Calculated properties

HSE run on corundum (Al2O3), Mn substitutional on Al (Mn_Al), charge +1, spin 3/2, about C3 symmetry, nucleus: Al with 6 O at 1.84 to 1.99 Å, 2.82 Å from the atom with the most spin, mean of 3 alike finished: ²⁷Al quadrupolar coupling constant = -2.08 MHz, quadrupolar asymmetry parameter ηQ = 0.80, site spin magnetisation (Voronoi-cell integration) = 0.002 electrons, s-orbital spin population in the atom's PAW sphere = 0.001 electrons, atomic p spin population ρp (PAW sphere) = 0.001 electrons
PBEsol on HSE06 geometries run on AlN, Be–C complex (Be_Al–C_N), charge +1, spin 1/2, about Cs symmetry, nucleus: Al with 4 N at 1.88 to 1.90 Å, 4.93 Å from the atom with the most spin, mean of 2 alike (remark: this charge is never the stable one) finished: ²⁷Al quadrupolar coupling constant = 1.86 MHz, site spin magnetisation (Voronoi-cell integration) = 0.005 electrons
PBEsol on HSE06 geometries run on MgO, Al–Ti complex (Al_Mg–Ti_Mg), charge 0, spin 3/2, about C2v symmetry, nucleus: Al with 6 O at 1.91 to 1.99 Å, part of the defect, 3.0 Å from the atom with the most spin (remark: not a gapped ground state in this method) finished: ²⁷Al quadrupolar coupling constant = 2.22 MHz, site spin magnetisation (Voronoi-cell integration) = 0.015 electrons
DD-PBE0 on HSE06 geometries run on β-Si3N4, Al–Mg complex (Al_Si–Mg_Si), charge 0, spin 1/2, about C1 symmetry, nucleus: Al with 4 N at 1.79 to 1.96 Å, part of the defect, 4.65 Å from the atom with the most spin finished: ²⁷Al quadrupolar coupling constant = 10.6 MHz, site spin magnetisation (Voronoi-cell integration) = 0.000 electrons